O at the bcc Mo Σ9 (221)[1-10] symmetric tilt GB, one solute atom per 0.89 nm² / r2SCAN (remark: not checked against measurements) / free-surface segregation energy, ΔE_seg^FS, relative to interstitial solute in bulk Mo, for the lowest-energy site on either fracture surface (negative = segregation favored): -3.98 eV